Calculated properties

β-silicon nitride, Ge dopant on a Si site paired with a N vacancy, on the N site with 3 Si neighbours at a mean 1.73 Å, net spin 1 μB at charge 0 and 0 μB at charge -1, in a metastable form at charge -1
functional: DFT-r2SCAN
remark: such energies were too low in their lab check
vertical emission energy if radiative (electron capture at charge 0): 1.50 eV
vertical photoionization energy (electron release from charge -1): 3.58 eV
vertical emission energy if radiative (hole capture at charge -1): 1.40 eV
vertical photoionization energy (hole release from charge 0): 3.48 eV

monoclinic hafnium oxide, Au interstitial, net spin 0 μB at charge +3 and 1 μB at charge +2
functional: HISS
remark: one charge is never the lowest (negative U); such values missed their lab check
vertical emission energy if radiative (electron capture at charge +3): 2.32 eV
vertical photoionization energy (electron release from charge +2): 5.27 eV

silicon, Pt on a lattice site paired with Zn on a lattice site, net spin 0 μB at charge 0 and 1 μB at charge -1
functional: DFT-HSE06
remark: such energies were too low in their lab check
vertical emission energy if radiative (electron capture at charge 0): 0.07 eV
vertical photoionization energy (electron release from charge -1): 0.36 eV
vertical emission energy if radiative (hole capture at charge -1): 0.78 eV
vertical photoionization energy (hole release from charge 0): 1.07 eV